DFT results

Within DFT-HSE06, Cr incorporated on the Si sublattice (CrSi) in beta-silicon nitride (P6_3/m) (charge -2, spin 2, about Cs symmetry, nucleus: N with 2 Si at 1.65 to 1.66 Å and 1 Cr at 1.94 Å, 1.94 Å from the atom with the most spin) is found to have an isotropic ¹⁴N hyperfine coupling a of -3.49 MHz, an axial ¹⁴N hyperfine coupling b (A∥ = a + 2b) of 0.15 MHz, a net spin on the atom (in its Voronoi cell) of 0.040 electrons, a net s spin on the atom (in its PAW sphere) of -0.005 electrons and a net p spin on the atom (in its PAW sphere) of -0.013 electrons. Within DFT-HSE06, Fe incorporated on the Ga sublattice paired with an interstitial H atom (Fe_Ga–H_i) in gallium(III) nitride (charge 0, spin 2, about Cs symmetry, nucleus: N with 3 Ga at 1.92 to 1.94 Å and 1 Fe at 1.94 Å, 1.94 Å from the atom with the most spin) is found to have an isotropic ¹⁴N hyperfine coupling a of 2.30 MHz, an axial ¹⁴N hyperfine coupling b (A∥ = a + 2b) of 0.51 MHz, a quadrupole coupling eQVzz/h of ¹⁴N of -1.29 MHz, a field-gradient asymmetry η of 0.03, a net spin on the atom (in its Voronoi cell) of 0.102 electrons and a net s spin on the atom (in its PAW sphere) of 0.003 electrons. C incorporated on the N sublattice paired with a vacancy on the N sublattice (CN–VN) in aluminum nitride (charge -1, spin 1/2, about Cs symmetry, nucleus: N with 4 Al at 1.87 to 1.89 Å, 4.49 Å from the atom with the most spin) was studied in PBEsol on HSE06 geometries, where its isotropic ¹⁴N hyperfine coupling a equals 24.1 MHz, its axial ¹⁴N hyperfine coupling b (A∥ = a + 2b) equals 2.32 MHz, its quadrupole coupling eQVzz/h of ¹⁴N equals -0.07 MHz and its net spin on the atom (in its Voronoi cell) equals 0.055 electrons. N on O's site in Si2N2O (Cmc21) (charge +1, spin 1, about Cs symmetry, nucleus: N with 3 Si at 1.69 to 1.74 Å, 2.73 Å from the atom with the most spin, mean of 2 alike) was studied in PBEsol on HSE06 geometries (remark: HSE06, which gave the structure, may spread the hole too far), where its isotropic ¹⁴N hyperfine coupling a equals 3.46 MHz, its axial ¹⁴N hyperfine coupling b (A∥ = a + 2b) equals 2.87 MHz, its quadrupole coupling eQVzz/h of ¹⁴N equals -1.38 MHz and its net spin on the atom (in its Voronoi cell) equals 0.108 electrons.